Calculated properties

r2SCAN+rVV10 gives one CH4 molecule in SiO2 glass (most favorable site in one cell, center to nearest glass atom 3.01 Å before insertion, shortest contact after insertion 2.68 Å for H–O, no thermal motion) (remark: a learned potential made the glass) a harmonic wavenumber of the guest with the glass held still (13th highest mode) of 130 cm-1 and a harmonic wavenumber of the guest with the glass held still (14th highest mode) of 70 cm-1.